Task: estimate the r²SCAN+rVV10 result for the reaction Zn-O-H* + HfCl4 → Zn-O-HfCl3* + HCl (next cycle's ligand exchange; following O-H* + ZnMe2 → O-ZnMe* + CH4 and then O-ZnMe* + H2O → O-Zn(OH)* + CH4; the grafted Zn is bonded to one O and one OH of the surface) on SiO₂(101) surface (α-cristobalite) bearing 4.9 OH/nm² as single silanols (1.63 nm² simulation cell) (remark: not checked against measurements).
Answer: adsorption energy before reaction (negative if bound) -1.97 eV, reaction energy (from the separated reactants to the separated products) -0.34 eV, reaction energy (from the separated reactants to the adsorbed products, before desorption) -0.68 eV and desorption energy of the gaseous product 0.34 eV

Task: estimate the PBEsol on r²SCAN geometries result for a recoiling C atom in cubic silicon carbide (space group F4̄3m) (primary knock-on atom with 4 bonds to Si, given 39.1 eV of kinetic energy along [0.32 -0.48 1], 26° from head-on with a bonded neighbor, aimed 0.8 Å wide of the Si atom 1.7 Å ahead, one 184-atom simulation at 0 K) (remark: not checked against measurements).
Answer: potential energy over the perfect crystal's (at the trajectory's highest frame) 26.69 eV

Q: What does PBE0-D3(BJ)//ωB97X-D3(BJ) give for the gas-phase protolysis Pt(MeCp)(CH3)3 + CH3OH → Pt(CH3O)(CH3)3 + MeCpH (MeCpH: 1-methylcyclopentadiene) (remark: the same calculation in ωB97M-V missed its lab check on transition metals' reaction enthalpies)?
A: The reaction enthalpy at 298 K is 146.1 kJ/mol.

Task: estimate the HSE06 on r²SCAN+rVV10 geometries result for monoclinic P21/c HfO₂ with 6.25% cation-site Al doping and 1.56% of O sites vacant for charge compensation (-3% biaxial strain relative to the polar phase's (001) plane, lowest-energy orientation for this phase, one Hf₃₀Al₂O₆₃ SQS cell) (remark: not checked against measurements).
Answer: highest filled level relative to the polar Pca21 film's (aligned at the anions) -0.05 eV and lowest empty level relative to the polar Pca21 film's (aligned at the anions) -0.12 eV